{"formula": "oxygen vacancy (V_O) in amorphous indium scandium oxide with In:Sc = 5:1", "xc": "HSE06", "remark": "a learned potential made the glass; probably too shallow; leaves out levels buried in the valence band", "standard deviation over sites of the filled Kohn-Sham defect level (charge 0) [eV]": 0.23}
{"formula": "O vacancy in amorphous In–Ga–Zn–O with a cation ratio In:Ga:Zn of 5:1:3", "xc": "r2SCAN", "remark": "a learned potential made the glass; probably too shallow; leaves out levels buried in the valence band; some of its traps are shallow in r2SCAN, and may ionise in a larger cell", "standard deviation over sites of the filled Kohn-Sham defect level (charge 0) [eV]": 0.24}